Simulation summary

When Rb2NbF6 in P-3m1 is calculated with r2SCAN shifted to the HSE06 gap, the long-wavelength index of refraction is 1.52, the ion-clamped dielectric constant is 2.30, the real refractive index (589 nm) is 1.53, the birefringence Δn at long wavelengths is 0.014, the birefringence Δn at 589 nm is 0.021 and the absorption threshold for vertical transitions at α = 1 μm⁻¹ is 2.44 eV.

We ran r2SCAN+rVV10 shifted to the HSE06 gap on C<sub>2</sub>H<sub>12</sub>N<sub>6</sub>O<sub>6</sub>S<sub>2</sub>Zn in Fdd2, orthorhombic and found that its long-wavelength index of refraction is 1.59, its ion-clamped dielectric constant is 2.54, its real refractive index (589 nm) is 1.61, its birefringence Δn at long wavelengths is 0.045, its birefringence Δn at 589 nm is 0.047 and its constringence is 49.

We ran r2SCAN+rVV10 on LiMnP2S6 in C2/c and found that its Curie-Weiss temperature θ<sub>CW</sub> is -13 K.

We ran r2SCAN meta-GGA on Na<sub>2</sub>Hf(PO<sub>4</sub>)<sub>2</sub> in P-3, trigonal and found that its valence-band separation E<sub>v1</sub> − E<sub>v2</sub> is 0.00 eV.

We ran r2SCAN shifted to the HSE06 gap + SOC on Rb<sub>2</sub>BePo<sub>2</sub> in Ibam, orthorhombic and found that its long-wavelength index of refraction is 2.36, its ion-clamped dielectric constant is 5.57, its real refractive index (589 nm) is 2.67, its birefringence Δn at long wavelengths is 0.150, its birefringence Δn at 589 nm is 0.172 and its absorption threshold for vertical transitions at α = 1 μm⁻¹ is 1.85 eV.

When MoP2O7 in P21/c is calculated with r2SCAN+U, the bulk modulus K is 83 GPa.

When CuRuBr<sub>6</sub> in C2/m, monoclinic is calculated with r2SCAN+rVV10, the ΔH<sub>f</sub> is -0.37 eV atom⁻¹.

We ran r2SCAN shifted to the HSE06 gap on BaAcBS4 in P21/m and found that its refractive index for 589 nm light polarised at an angle of 47° to the a-axis is 2.36, its n<sub>b</sub>(589 nm) is 2.37 and its principal refractive index at 589 nm (axis inclined 29° to c) is 2.42.

We ran HSE06 hybrid DFT on ScCr<sub>2</sub>Te<sub>4</sub> in C2/m, monoclinic and found that its calculated single-spin-channel band gap is 0.90 eV.

We ran r2SCAN meta-GGA on spodumene (LiAlSi<sub>2</sub>O<sub>6</sub>) and found that its conduction-band effective mass is 0.48 m₀.

We ran r2SCAN meta-GGA on NbNi<sub>4</sub> in Imma, orthorhombic and found that its average Bader volume per Nb atom is 12.3 Å³ and its average Bader volume per Ni atom is 11.6 Å³.

When SrFeO<sub>3</sub> in C222<sub>1</sub>, orthorhombic is calculated with r2SCAN+U, the occupation n_3d per Fe atom is 5.6, the occupied Fe 3d band center relative to the valence band maximum is -5.83 eV, the occupation n_2p per O atom is 5.1 and the occupied O 2p band center relative to the valence band maximum is -2.67 eV.

When ordered Cs<sub>0.5</sub>Rb<sub>0.5</sub>HgF<sub>4</sub> in I-4, tetragonal is calculated with HSE06 hybrid DFT, the calculated lowest direct bandgap is 2.15 eV and the bandgap calculated with spin–orbit coupling (SOC) is 2.08 eV.

When Ba<sub>4</sub>Ir<sub>3</sub>Ag in Pm, monoclinic is calculated with r2SCAN meta-GGA, the occupation n_5p per Ba atom is 6.0, the DOS-weighted average of E − E<sub>F</sub> over occupied Ba 5p states is -13.75 eV, the occupation n_5d per Ir atom is 8.4, the DOS-weighted average of E − E<sub>F</sub> over occupied Ir 5d states is -2.05 eV, the occupation n_4d per Ag atom is 9.9 and the DOS-weighted average of E − E<sub>F</sub> over occupied Ag 4d states is -4.98 eV.

When Sc<sub>8</sub>Cu<sub>2</sub>In in C2/m, monoclinic is calculated with r2SCAN meta-GGA, the occupation n_5p per In atom is 3.0 and the DOS-weighted average of E − E<sub>F</sub> over occupied In 5p states is -1.84 eV.

When VWP<sub>2</sub> in Pmc2<sub>1</sub>, orthorhombic is calculated with r2SCAN meta-GGA, the principal component of the electric field gradient at the vanadium site is 2.61 ×10²¹ V/m², the V quadrupolar asymmetry parameter η<sub>Q</sub> is 0.82, the absolute value of eQV_zz/h at the vanadium nucleus is 3.28 MHz, the highest V NQR frequency is 0.654 MHz, the principal component of the electric field gradient at the tungsten site is 17.2 ×10²¹ V/m² and the W quadrupolar asymmetry parameter η<sub>Q</sub> is 0.29.

When YRh<sub>2</sub>PdGa<sub>4</sub> in R-3m, rhombohedral is calculated with r2SCAN meta-GGA, the occupation n_4s per Ga atom is 1.1, the DOS-weighted average of E − E<sub>F</sub> over occupied Ga 4s states is -7.19 eV, the occupation n_4p per Ga atom is 2.1 and the DOS-weighted average of E − E<sub>F</sub> over occupied Ga 4p states is -3.75 eV.

When VW<sub>2</sub>MnB<sub>4</sub> in Pmm2, orthorhombic is calculated with r2SCAN meta-GGA, the absolute value of the spin moment μ<sub>S</sub> at the Mn site (SOC included) is 2.56 μ_B and the total spin magnetic moment with spin-orbit coupling is 2.67 μB per formula unit.

When Ba6Pt2S in R-3 is calculated with r2SCAN meta-GGA, the ħω_p is 2.07 eV, the root-mean-square Fermi velocity is 3.23 ×10⁵ m/s, the electrical resistivity times electron MFP is 38.5 ×10⁻¹⁶ Ω m², the minimum plasma frequency is 1.99 eV, the maximum plasma frequency is 2.10 eV and the ρ × λ (best axis) is 36.9 ×10⁻¹⁶ Ω m².

When Na<sub>2</sub>Cu<sub>2</sub>Zr<sub>3</sub>S<sub>8</sub> in C2/m, monoclinic is calculated with r2SCAN meta-GGA, the calculated lowest direct bandgap is 1.02 eV.

When Nb3Ga2N in P4132 is calculated with r2SCAN meta-GGA, the ⟨q<sub>Bader</sub>⟩(Nb) is 0.93 e, the ⟨q<sub>Bader</sub>⟩(Ga) is -0.53 e and the ⟨q<sub>Bader</sub>⟩(N) is -1.72 e.

We ran r2SCAN meta-GGA on LaSiP3 in P21/c and found that its pressure coefficient of the band gap dE_g/dP is -36.5 meV/GPa, its calculated bandgap volume deformation potential α<sub>V</sub> is 2.28 eV, its calculated logarithmic volume derivative of the minimum direct bandgap is 0.58 eV and its incompressibility K is 62.5 GPa.

When Pd3Bi4 in C2/m is calculated with r2SCAN meta-GGA, the occupation n_4d per Pd atom is 9.4, the DOS-weighted average of E − E<sub>F</sub> over occupied Pd 4d states is -3.17 eV, the occupation n_6s per Bi atom is 1.9, the DOS-weighted average of E − E<sub>F</sub> over occupied Bi 6s states is -11.02 eV, the occupation n_6p per Bi atom is 3.1 and the DOS-weighted average of E − E<sub>F</sub> over occupied Bi 6p states is -3.26 eV.

When Ta<sub>2</sub>Rh<sub>2</sub>InSb in I-42d, tetragonal is calculated with r2SCAN meta-GGA, the conduction-band effective mass is 0.39 m₀.

We ran r2SCAN+rVV10 on C<sub>14</sub>H<sub>24</sub>AuKN<sub>2</sub>O<sub>6</sub>S<sub>2</sub> in P-1, triclinic and found that its occupation n_2p per O atom is 4.4, its occupied O 2p band center relative to the valence band maximum is -3.85 eV, its occupation n_2p per N atom is 3.6, its occupied N 2p band center relative to the valence band maximum is -3.03 eV, its occupation n_1s per H atom is 0.7 and its occupied H 1s band center relative to the valence band maximum is -5.27 eV.

When CoNi2Pt in P4/mmm is calculated with r2SCAN meta-GGA, the closest Co–Pt contact distance is 2.56 Å and the Ni–Ni nearest-neighbor distance is 2.56 Å.

We ran r2SCAN meta-GGA on AgTeO4 in Pca21 and found that its net magnetization is 0.00 μ_B/atom.

We ran r2SCAN meta-GGA on Rh<sub>7</sub>Pt<sub>3</sub> in C2/m, monoclinic (remark: metallic, and in good metals electrons carry most of the heat) and found that its ratio of bulk to shear moduli (K/G) is 2.02, its longitudinal sound velocity is 5.52 km/s, its transverse acoustic velocity is 3.01 km/s, its mean sound velocity v<sub>m</sub> is 3.36 km/s, its Θ<sub>D</sub> is 414 K and its theoretical minimum κ<sub>L</sub> is 1.1 W/(m·K).

When NiCu<sub>8</sub>Au<sub>2</sub> in C2/m, monoclinic is calculated with r2SCAN meta-GGA, the bandgap calculated with spin–orbit coupling (SOC) is 0.00 eV.

When LaFeGa<sub>4</sub> in Pmma, orthorhombic is calculated with r2SCAN meta-GGA, the closest Fe–Ga contact distance is 2.33 Å and the closest La–Ga contact distance is 3.09 Å.

We ran r2SCAN meta-GGA on ScZrIrZn in F-43m, cubic and found that its bandgap calculated with spin–orbit coupling (SOC) is 0.00 eV.

When Na<sub>2</sub>Np<sub>2</sub>HfS<sub>6</sub> in C2/m, monoclinic is calculated with r2SCAN meta-GGA, the closest Hf–S contact distance is 2.56 Å, the closest Np–S contact distance is 2.78 Å and the closest Na–S contact distance is 2.88 Å.